| Compound | Symmetry | Theory | Formation energy per atom [eV atom⁻¹] |
|---|---|---|---|
| Mg3Ag6Zn | P4mm | r²SCAN | -0.13 |
| Hf4C3N | Pm-3m | r²SCAN | -1.36 |